Relaxed structures from a DFT study of Cu on Ga's site at the Ga core of the 30° Shockley partial in GaP (F-43m)

They can include metastable forms and reference structures, such as a clean host or a free molecule. Learned potentials proposed many of the starting structures, and made any amorphous part.

The defect in the dipole's cell (CuGa287P288, charge +1, net moment 1 μB), relaxed in r2SCAN:
576
Lattice="20.6184 -18.908 0.9328 19.5518 18.908 -0.8187 0 0 15.4207" pbc="T T T"
P 12.014 9.041 -0.345
Ga 27.624 9.821 -0.267
P 16.532 5.899 -0.174
Ga 25.44 6.677 -0.186
P 18.736 9.039 -0.16
P 25.411 9.031 -0.196
Ga 14.257 9.825 -0.228
Ga 20.963 9.82 -0.152
P 14.279 12.192 -0.209
P 21.073 2.744 -0.056
Ga 16.597 3.542 -0.106
Ga 23.286 3.533 -0.078
P 23.225 5.89 -0.136
Ga 18.762 6.68 -0.141
P 20.964 12.179 -0.126
Ga 16.518 12.982 -0.137
Ga 23.185 12.961 -0.149
P 16.575 15.345 -0.054
P 23.207 15.319 -0.081
Ga 18.821 16.139 -0.033
P 12.472 -0.444 0.141
P 18.975 -0.397 0.073
Ga 14.627 0.396 0.056
Ga 21.191 0.387 0.063
Ga 25.839 -2.756 0.244
Ga 12.493 -2.81 0.277
P 28.163 -6.684 0.39
P 30.413 -3.478 0.387
Ga 10.316 -6.061 0.451
Ga 30.401 -5.865 0.48
P 10.346 -3.747 0.454
P 8.071 -6.745 0.572
Ga 5.86 -2.792 0.683
Ga 32.684 -2.767 0.752
P 5.903 -0.415 0.817
Ga 3.754 0.422 0.918
P 39.631 -0.403 1.045
P 33.035 -0.462 1.134
Ga 37.421 0.392 1.13
P 4.058 2.77 1.148
Ga 6.328 3.537 1.214
P 6.385 5.9 1.317
Ga 33.263 3.584 1.464
P 33.224 5.941 1.481
Ga 8.639 6.654 1.5
P 9.212 -0.604 1.613
Ga 31.083 0.593 1.558
P 10.986 2.694 1.624
P 31.02 2.888 1.61
Ga 28.771 6.712 1.631
P 28.752 9.06 1.642
Ga 10.892 9.85 1.559
Ga 13.214 3.529 1.734
P 13.162 5.891 1.659
P 26.564 5.906 1.736
Ga 15.399 6.68 1.739
P 15.383 9.043 1.712
Ga 24.298 9.814 1.738
P 17.725 2.748 1.845
Ga 26.607 3.552 1.783
P 19.883 5.892 1.795
Ga 22.106 6.675 1.789
P 22.077 9.032 1.772
Ga 17.618 9.828 1.764
P 17.63 12.191 1.789
P 24.293 12.17 1.761
Ga 19.862 12.975 1.811
P 24.41 2.745 1.855
Ga 19.947 3.534 1.857
P 19.91 15.335 1.886
Ga 22.138 16.131 1.873
P 15.653 -0.4 2.036
P 22.343 -0.402 1.992
P 29.035 -0.384 1.998
Ga 11.304 0.371 1.994
Ga 17.864 0.393 1.997
Ga 24.557 0.389 1.968
P 18.015 -16.139 2.121
Ga 20.234 -15.342 2.081
P 20.239 -3.541 2.113
Ga 15.779 -2.758 2.135
Ga 22.463 -2.761 2.119
P 20.301 -12.98 2.161
Ga 15.883 -12.176 2.218
Ga 22.532 -12.197 2.172
P 15.874 -9.822 2.242
P 22.554 -9.833 2.202
Ga 24.789 -9.054 2.247
Ga 18.096 -9.04 2.201
P 18.071 -6.682 2.187
P 24.784 -6.687 2.224
Ga 20.295 -5.9 2.174
P 13.574 -3.563 2.222
P 26.991 -3.533 2.211
Ga 13.614 -5.922 2.262
Ga 27.022 -5.904 2.294
Ga 9.189 -2.892 2.305
Ga 29.238 -2.75 2.269
P 29.278 -9.873 2.393
Ga 11.423 -9.078 2.372
P 11.406 -6.729 2.398
P 31.527 -6.676 2.444
Ga 6.956 -5.963 2.51
Ga 33.775 -5.904 2.64
P 6.973 -3.611 2.557
Ga 7.211 0.388 2.625
P 33.811 -3.54 2.71
Ga 36.061 -2.703 2.787
P 2.726 -0.409 2.851
Ga 0.527 0.404 2.9
P 36.165 -0.332 2.964
Cu 34.02 0.458 3.036
P 7.5 2.706 3.13
P 34.289 2.713 3.364
Ga 32.116 6.712 3.424
Ga 9.78 3.441 3.477
P 9.775 5.831 3.459
P 29.887 5.958 3.547
P 12.014 9.041 3.512
Ga 29.878 3.619 3.563
Ga 12.013 6.66 3.562
Ga 14.255 9.832 3.626
Ga 27.634 9.832 3.578
P 14.271 12.204 3.644
P 14.352 2.741 3.704
P 27.71 2.776 3.725
P 16.528 5.891 3.682
P 23.229 5.893 3.715
Ga 18.759 6.677 3.714
Ga 25.443 6.686 3.667
P 18.738 9.038 3.693
P 25.417 9.04 3.656
Ga 20.967 9.822 3.702
P 20.976 12.184 3.727
Ga 16.509 12.996 3.707
Ga 23.201 12.97 3.704
P 21.076 2.745 3.794
Ga 16.588 3.531 3.752
Ga 23.286 3.536 3.773
P 23.253 15.335 3.769
P 16.553 15.366 3.776
Ga 18.799 16.144 3.817
P 19.008 -0.401 3.916
P 25.662 -0.407 3.927
Ga 14.476 0.391 3.934
Ga 21.213 0.389 3.902
Ga 27.846 0.432 3.88
P 21.334 -16.138 4.001
Ga 23.572 -15.343 4.015
Ga 19.116 -2.759 4.03
P 12.232 -0.419 4.038
Ga 16.901 -15.325 4.063
P 16.974 -12.965 4.133
P 23.642 -12.982 4.102
Ga 19.195 -12.185 4.097
P 19.205 -9.824 4.127
Ga 21.433 -9.045 4.126
P 21.416 -6.684 4.111
Ga 16.955 -5.907 4.117
Ga 23.648 -5.909 4.137
P 16.903 -3.549 4.058
P 23.597 -3.546 4.069
Ga 12.441 -2.773 4.136
Ga 25.829 -2.767 4.106
Ga 25.884 -12.206 4.168
P 25.914 -9.839 4.188
Ga 14.762 -9.053 4.183
P 14.739 -6.699 4.174
P 28.165 -6.68 4.25
P 12.548 -9.853 4.266
Ga 28.157 -9.06 4.295
Ga 10.261 -5.904 4.313
Ga 30.406 -5.864 4.341
P 10.222 -3.513 4.323
P 30.422 -3.472 4.264
P 8.062 -6.723 4.424
Ga 5.933 -2.792 4.531
Ga 32.687 -2.698 4.631
P 6.183 -0.425 4.627
Ga 3.935 0.395 4.74
P 39.533 -0.395 4.895
P 32.921 -0.332 4.904
Ga 37.312 0.412 4.906
P 4.09 2.757 4.993
Ga 6.348 3.527 5.055
P 6.395 5.894 5.161
Ga 33.238 3.627 5.259
P 33.21 5.97 5.345
Ga 8.644 6.656 5.348
Ga 10.894 9.853 5.414
Ga 30.968 0.61 5.516
P 10.946 2.67 5.504
P 31 2.907 5.495
P 13.152 5.875 5.518
Ga 28.762 6.722 5.487
P 28.748 9.067 5.489
Ga 13.195 3.505 5.599
P 19.886 5.891 5.648
P 26.556 5.911 5.591
Ga 15.393 6.671 5.592
Ga 22.108 6.673 5.642
P 15.381 9.038 5.562
P 22.077 9.029 5.626
Ga 17.616 9.828 5.612
Ga 24.297 9.809 5.593
P 17.629 12.194 5.631
P 24.288 12.163 5.621
P 17.731 2.748 5.696
P 24.395 2.746 5.71
Ga 19.951 3.533 5.71
Ga 26.589 3.558 5.653
Ga 19.864 12.976 5.657
P 19.914 15.338 5.722
Ga 22.143 16.137 5.709
P 15.674 -0.405 5.833
Ga 17.879 0.392 5.818
Ga 24.513 0.389 5.831
Ga 20.225 -15.341 5.936
P 22.312 -0.407 5.851
P 28.945 -0.395 5.859
P 18.001 -16.136 5.966
P 20.295 -12.979 6.016
Ga 22.525 -12.193 6.029
P 18.067 -6.682 6.048
Ga 20.291 -5.903 6.033
P 13.577 -3.568 6.043
P 20.233 -3.544 5.973
Ga 15.781 -2.763 5.974
Ga 22.455 -2.764 5.977
Ga 11.178 0.362 6.044
Ga 15.877 -12.171 6.075
P 15.871 -9.818 6.106
P 22.55 -9.831 6.058
Ga 24.786 -9.055 6.105
Ga 18.094 -9.04 6.06
P 24.779 -6.69 6.081
Ga 13.618 -5.926 6.102
P 26.979 -3.539 6.073
Ga 29.222 -2.754 6.135
P 29.281 -9.871 6.246
Ga 11.422 -9.081 6.193
P 11.408 -6.733 6.188
Ga 27.017 -5.909 6.154
P 31.528 -6.672 6.304
Ga 6.951 -5.974 6.375
P 6.95 -3.628 6.45
Ga 9.158 -2.891 6.373
Ga 33.773 -5.891 6.492
P 33.809 -3.514 6.571
P 2.744 -0.399 6.632
Ga 36.075 -2.751 6.654
Ga 0.534 0.407 6.691
Ga 7.083 0.406 6.677
P 36.216 -0.385 6.853
Ga 34.004 0.44 6.949
P 7.463 2.734 7.007
P 9.157 -0.599 7.058
P 34.236 2.794 7.192
Ga 9.757 3.461 7.346
P 9.767 5.844 7.317
Ga 32.095 6.74 7.29
Ga 29.862 3.641 7.444
P 29.87 5.981 7.406
Ga 12.01 6.663 7.417
P 12.015 9.042 7.366
Ga 27.624 9.822 7.433
P 16.535 5.897 7.534
Ga 25.438 6.678 7.528
P 18.737 9.04 7.545
P 25.411 9.032 7.513
Ga 14.257 9.831 7.475
P 14.278 12.202 7.488
P 14.376 2.741 7.558
P 27.696 2.779 7.577
Ga 16.6 3.541 7.603
Ga 23.283 3.532 7.637
P 23.224 5.889 7.573
Ga 18.764 6.68 7.567
Ga 20.965 9.819 7.556
P 20.964 12.179 7.58
Ga 16.522 12.98 7.562
Ga 23.186 12.96 7.559
P 16.581 15.342 7.632
P 23.207 15.319 7.624
Ga 27.791 0.429 7.742
P 21.07 2.743 7.653
Ga 18.825 16.138 7.667
P 21.34 -16.139 7.844
P 18.972 -0.399 7.779
P 25.615 -0.407 7.773
Ga 14.63 0.396 7.767
Ga 21.187 0.386 7.766
Ga 16.911 -15.341 7.911
Ga 23.58 -15.346 7.857
P 23.645 -12.986 7.949
P 23.588 -3.551 7.924
P 16.886 -3.541 7.916
Ga 19.103 -2.756 7.887
P 12.474 -0.444 7.852
P 16.963 -12.978 7.988
Ga 19.187 -12.193 7.952
Ga 25.889 -12.216 8.016
P 19.202 -9.832 7.982
P 25.915 -9.846 8.042
Ga 21.43 -9.05 7.983
Ga 14.752 -9.042 8.041
P 14.725 -6.686 8.033
P 21.413 -6.69 7.967
Ga 16.945 -5.901 7.974
Ga 23.643 -5.912 7.994
Ga 12.494 -2.81 7.987
Ga 25.814 -2.763 7.965
P 12.528 -9.816 8.126
Ga 28.158 -9.062 8.15
P 28.165 -6.682 8.106
P 30.424 -3.467 8.124
Ga 10.317 -6.061 8.16
Ga 30.405 -5.858 8.2
P 10.347 -3.747 8.164
P 8.071 -6.745 8.277
Ga 5.861 -2.793 8.39
Ga 32.695 -2.696 8.509
P 5.902 -0.416 8.521
Ga 3.752 0.422 8.62
P 39.614 -0.4 8.735
Ga 37.405 0.405 8.774
P 32.849 -0.342 8.882
P 4.06 2.769 8.856
Ga 6.329 3.537 8.924
P 6.385 5.9 9.027
Ga 33.169 3.614 9.151
P 33.204 5.959 9.192
Ga 8.639 6.654 9.21
P 9.212 -0.605 9.322
P 10.987 2.694 9.334
P 30.955 2.893 9.34
Ga 28.752 6.744 9.345
P 28.744 9.084 9.35
Ga 10.894 9.85 9.27
Ga 13.215 3.528 9.444
P 13.163 5.889 9.369
Ga 15.4 6.679 9.445
P 15.384 9.042 9.415
Ga 24.299 9.814 9.449
Ga 26.603 3.551 9.523
P 19.885 5.892 9.505
P 26.557 5.908 9.451
Ga 22.108 6.674 9.501
P 22.078 9.032 9.482
Ga 17.62 9.825 9.47
P 17.632 12.187 9.493
P 24.292 12.17 9.471
Ga 19.864 12.972 9.517
P 28.88 -0.397 9.649
P 17.727 2.748 9.557
P 24.401 2.747 9.572
Ga 19.949 3.534 9.571
P 19.913 15.334 9.588
Ga 22.141 16.13 9.579
P 15.657 -0.399 9.748
P 22.312 -0.407 9.707
Ga 11.304 0.37 9.704
Ga 17.869 0.394 9.71
Ga 24.512 0.39 9.693
P 18.009 -16.14 9.816
Ga 20.235 -15.344 9.785
P 20.231 -3.545 9.824
Ga 15.78 -2.757 9.846
Ga 22.452 -2.764 9.833
P 20.297 -12.984 9.869
Ga 15.87 -12.177 9.929
Ga 22.529 -12.201 9.881
P 22.549 -9.838 9.912
Ga 18.091 -9.043 9.912
P 18.067 -6.685 9.899
P 24.775 -6.696 9.935
Ga 20.289 -5.904 9.886
P 13.575 -3.56 9.933
P 26.968 -3.546 9.925
Ga 30.939 0.628 9.949
P 15.87 -9.823 9.955
Ga 24.785 -9.06 9.958
Ga 13.615 -5.919 9.974
Ga 27.01 -5.91 10.007
Ga 9.189 -2.893 10.015
Ga 29.197 -2.725 9.972
P 29.279 -9.872 10.104
Ga 11.421 -9.069 10.087
P 11.406 -6.722 10.11
P 31.533 -6.676 10.156
Ga 6.956 -5.964 10.218
Ga 33.784 -5.913 10.343
P 6.972 -3.612 10.266
Ga 7.208 0.386 10.333
P 33.837 -3.547 10.413
Ga 36.103 -2.774 10.506
P 2.726 -0.409 10.551
Ga 0.528 0.405 10.594
P 36.333 -0.415 10.697
Ga 34.146 0.372 10.783
P 7.499 2.704 10.84
P 34.254 2.757 11.028
Ga 32.103 6.726 11.141
Ga 9.779 3.439 11.187
P 9.774 5.829 11.169
P 12.015 9.036 11.222
Ga 29.889 3.7 11.28
P 29.864 6.021 11.262
Ga 12.013 6.657 11.271
Ga 14.258 9.821 11.332
Ga 27.631 9.839 11.296
P 14.28 12.187 11.346
P 14.352 2.741 11.415
P 27.733 2.759 11.434
P 16.528 5.892 11.391
P 23.23 5.893 11.43
Ga 18.76 6.677 11.425
Ga 25.444 6.687 11.383
P 18.737 9.039 11.403
P 25.416 9.042 11.369
Ga 20.966 9.822 11.412
P 20.975 12.185 11.437
Ga 16.52 12.97 11.424
Ga 23.201 12.971 11.415
P 21.078 2.746 11.511
Ga 16.589 3.532 11.463
Ga 23.289 3.535 11.493
P 16.576 15.331 11.5
P 23.25 15.335 11.48
Ga 18.815 16.13 11.53
P 19.009 -0.4 11.635
P 25.614 -0.408 11.646
Ga 14.478 0.391 11.645
Ga 21.214 0.39 11.629
Ga 27.806 0.379 11.594
P 21.334 -16.138 11.706
Ga 23.573 -15.343 11.723
Ga 19.116 -2.758 11.744
P 12.233 -0.419 11.749
Ga 16.911 -15.344 11.763
P 16.966 -12.981 11.838
P 23.642 -12.983 11.812
Ga 19.189 -12.194 11.805
P 19.201 -9.832 11.836
Ga 21.429 -9.05 11.837
P 21.411 -6.689 11.821
Ga 16.956 -5.904 11.828
Ga 23.641 -5.913 11.848
P 23.586 -3.552 11.78
P 16.903 -3.547 11.77
Ga 12.441 -2.772 11.847
Ga 25.813 -2.762 11.818
Ga 25.884 -12.206 11.878
P 25.915 -9.838 11.898
Ga 14.764 -9.048 11.895
P 14.74 -6.695 11.886
P 12.55 -9.842 11.981
Ga 28.159 -9.056 12.005
P 28.171 -6.675 11.957
Ga 10.261 -5.901 12.026
Ga 30.411 -5.845 12.046
P 10.222 -3.511 12.035
P 30.44 -3.452 11.957
P 8.061 -6.718 12.137
Ga 5.932 -2.794 12.241
Ga 32.736 -2.742 12.347
P 6.179 -0.426 12.336
Ga 3.931 0.394 12.448
Ga 31.026 0.619 12.446
P 39.591 -0.409 12.611
P 33.08 -0.419 12.731
Ga 37.401 0.402 12.665
P 4.088 2.756 12.703
Ga 6.346 3.526 12.765
P 6.394 5.893 12.871
Ga 33.205 3.611 12.987
P 33.219 5.956 13.044
P 31.007 2.866 13.147
Ga 8.643 6.654 13.058
Ga 10.893 9.851 13.122
P 10.944 2.67 13.214
P 13.151 5.873 13.229
Ga 28.758 6.739 13.211
P 28.746 9.08 13.212
Ga 13.194 3.505 13.31
Ga 26.613 3.547 13.347
P 26.561 5.906 13.305
Ga 15.392 6.67 13.303
P 15.38 9.035 13.275
P 22.076 9.031 13.338
Ga 17.616 9.822 13.328
Ga 24.296 9.811 13.306
P 24.286 12.165 13.333
P 17.73 2.749 13.409
P 24.41 2.747 13.429
Ga 19.951 3.535 13.423
P 19.885 5.892 13.36
Ga 22.107 6.674 13.354
P 17.631 12.186 13.354
Ga 19.864 12.972 13.372
P 19.916 15.334 13.443
Ga 22.144 16.136 13.424
P 15.674 -0.404 13.546
P 29.092 -0.345 13.489
Ga 17.878 0.394 13.534
Ga 20.231 -15.341 13.644
P 22.325 -0.403 13.58
Ga 24.532 0.39 13.565
P 18.007 -16.14 13.672
P 20.296 -12.98 13.725
Ga 22.526 -12.192 13.738
Ga 20.292 -5.902 13.744
P 20.235 -3.543 13.686
Ga 15.781 -2.762 13.686
Ga 22.458 -2.762 13.691
Ga 15.881 -12.176 13.784
P 15.874 -9.822 13.814
P 22.551 -9.83 13.767
Ga 24.788 -9.051 13.814
Ga 18.095 -9.041 13.77
P 18.069 -6.682 13.759
P 24.785 -6.685 13.789
Ga 13.618 -5.924 13.813
P 13.577 -3.566 13.754
P 26.996 -3.527 13.77
Ga 29.232 -2.695 13.807
Ga 11.176 0.362 13.754
Ga 11.424 -9.079 13.908
P 11.409 -6.731 13.902
Ga 27.023 -5.896 13.857
P 29.28 -9.873 13.956
P 31.53 -6.676 14.008
Ga 6.95 -5.974 14.09
Ga 9.156 -2.89 14.084
Ga 33.786 -5.93 14.202
P 6.948 -3.627 14.162
P 33.84 -3.573 14.275
Ga 36.099 -2.772 14.372
P 2.756 -0.401 14.35
Ga 0.551 0.405 14.42
Ga 7.08 0.405 14.388
P 36.325 -0.411 14.589
Ga 34.14 0.405 14.676
P 7.461 2.733 14.717
P 9.155 -0.598 14.769
P 34.263 2.769 14.89
P 9.766 5.843 15.027
Ga 32.111 6.724 14.993
Ga 9.756 3.46 15.056
Ga 29.908 3.611 15.09
P 29.89 5.957 15.109
Ga 12.009 6.663 15.127
P 14.374 2.741 15.268
P 27.734 2.776 15.284
Ga 27.927 0.428 15.396
P 25.715 -0.396 15.489
P 21.339 -16.138 15.557
Ga 16.928 -15.348 15.629
Ga 23.579 -15.346 15.568
P 16.888 -3.541 15.627
P 23.606 -3.541 15.634
Ga 19.105 -2.755 15.599
P 16.972 -12.982 15.696
P 23.644 -12.985 15.659
Ga 19.193 -12.192 15.664
Ga 25.888 -12.216 15.726
P 19.207 -9.83 15.692
Ga 14.755 -9.045 15.749
Ga 21.434 -9.046 15.693
P 14.726 -6.688 15.743
P 21.421 -6.684 15.676
Ga 16.946 -5.901 15.684
Ga 23.652 -5.904 15.702
P 12.535 -9.828 15.837
P 25.915 -9.846 15.751
Ga 28.156 -9.064 15.858
